Simulation summary

We ran PBE+D3 on VMg₂BiO₆ (Pnma) and found that its high-frequency dielectric constant ε∞ is 4.06.